Simulation summary

Calculations on a sheet of W2SeTe3 (+1.5% biaxial strain in its plane) with DFT (PBEsol) yield a strain energy per atom of 6.245 meV/atom and a mean in-plane 2D stress (positive = tensile) of 2.019 N/m.
With r2SCAN meta-GGA, we obtain for InN4Y3 in #166 (-2.4% uniaxial strain along [0001], other dimensions held) a strain energy per atom of 8.947 meV/atom and a σ (uniaxial, tension positive) of -8.119 GPa.
Calculations on Ge4Si in C2/m (+0.8% biaxial strain in the (100) plane) with PET-OMat-S (machine-learned potential) yield a strain energy per atom of 1.256 meV/atom and a mean in-plane stress (negative in compression) of 1.089 GPa.
With DFT (PBEsol), we obtain for Ag2BaO2 in #141 (+1% biaxial strain in the (110) plane, other dimensions held) a strain energy per atom of 1.840 meV/atom and a mean in-plane stress (negative in compression) of 1.796 GPa.
With DFT-LDA, we obtain for zincblende GaSb in #216 (-1.5% uniaxial strain along [110]) a strain energy per atom of 1.819 meV/atom and a σ (uniaxial, tension positive) of -1.417 GPa.
Calculations on Co6Pd in P-3m1 (+0.75% biaxial strain in the (0001) plane) with MEAM (force field) yield a strain energy per atom of 1.490 meV/atom and a mean in-plane stress (negative in compression) of 2.675 GPa.
With DFT (PBEsol), we obtain for AsIn2P in #115 (+1% biaxial strain in the (001) plane, other dimensions held) a strain energy per atom of 1.714 meV/atom and a mean in-plane stress (negative in compression) of 1.254 GPa.
With MACE-MPA-0 (machine-learned potential), we obtain for O3-type CrNaS2 (-3% biaxial strain in the (0001) plane, other dimensions held) a strain energy per atom of 19.82 meV/atom and a mean in-plane stress (negative in compression) of -6.022 GPa.
With DFT (PBEsol), we obtain for orthorhombic tridymite (O2Si) in #20 (-0.75% biaxial strain in the (001) plane) a strain energy per atom of 0.610 meV/atom and a mean in-plane stress (negative in compression) of -0.450 GPa.
Calculations on CoMo2NiSi2 in #166 (+2% biaxial strain in the (0001) plane, other dimensions held) with MACE-MPA-0 (machine-learned potential) (remark: doubtful: it relaxed to a cell whose proportions differ from the given one's by over 8%) yield a strain energy per atom of 10.99 meV/atom and a mean in-plane stress (negative in compression) of 5.899 GPa.
With DFT (PBEsol), we obtain for AlInO3 in #161 (+0.75% biaxial strain in the (0001) plane) a strain energy per atom of 1.491 meV/atom and a mean in-plane stress (negative in compression) of 3.388 GPa.
With PET-OMat-S (machine-learned potential), we obtain for Ru2PtNi in P4/mmm (-2.4% uniaxial strain along [100]) a strain energy per atom of 6.237 meV/atom and a σ (uniaxial, tension positive) of -6.068 GPa.
With PET-MAD-S 1.6 (machine-learned potential), we obtain for Ge6HfTa2 in #21 (-3% biaxial strain in the (100) plane, other dimensions held) a strain energy per atom of 38.02 meV/atom and a mean in-plane stress (negative in compression) of -13.41 GPa.
With DFT-LDA, we obtain for BrClLi6O2 in #123 (+2.4% uniaxial strain along [001]) a strain energy per atom of 1.704 meV/atom and a σ (uniaxial, tension positive) of 1.986 GPa.
With DFT-LDA, we obtain for Ge2STe in #6 (-0.8% biaxial strain in the (001) plane) a strain energy per atom of 1.195 meV/atom and a mean in-plane stress (negative in compression) of -0.977 GPa.
With Tersoff (force field), we obtain for zincblende GaN (+0.8% uniaxial strain along [001]) a strain energy per atom of 0.368 meV/atom and a σ (uniaxial, tension positive) of 1.305 GPa.
Calculations on tetragonal BaTiO3 in P4mm (-3.6% biaxial strain in the (001) plane, other dimensions held) with RPBE yield a strain energy per atom of 41.89 meV/atom and a mean in-plane stress (negative in compression) of -14.81 GPa.
With PET-OMat-S+D3(BJ) (machine-learned potential), we obtain for mullite-type Al4Bi2O9 (-0.75% biaxial strain in the (001) plane) a strain energy per atom of 1.109 meV/atom and a mean in-plane stress (negative in compression) of -2.001 GPa.
Calculations on rhombohedral GeTe (+1.2% uniaxial strain along [0001]) with RPBE yield a strain energy per atom of 0.110 meV/atom and a σ (uniaxial, tension positive) of 0.223 GPa.
Calculations on Ga2O4Sn in #40 (+6.75% shear strain between [001] and [100]) with PET-OMat-S+D3(BJ) (machine-learned potential) yield a strain energy per atom of 7.470 meV/atom and a tangential stress of 2.356 GPa.
With DFT-LDA, we obtain for Rb2Cr2O7 in C2/c (-3% uniaxial strain along [010]) a strain energy per atom of 2.512 meV/atom and a σ (uniaxial, tension positive) of -1.468 GPa.
Calculations on CMo in #156 (+1.5% biaxial strain in the (0001) plane) with PET-OMat-S (machine-learned potential) yield a strain energy per atom of 8.708 meV/atom and a mean in-plane stress (negative in compression) of 7.445 GPa.
With MACE-MPA-0 (machine-learned potential), we obtain for Ge2NiPt in #11 (-1.5% biaxial strain in the (001) plane) a strain energy per atom of 3.404 meV/atom and a mean in-plane stress (negative in compression) of -2.263 GPa.
Calculations on PbF2 in Fm-3m (+3% biaxial strain in the (111) plane) with BLYP yield a strain energy per atom of 7.618 meV/atom and a mean in-plane stress (negative in compression) of 2.421 GPa.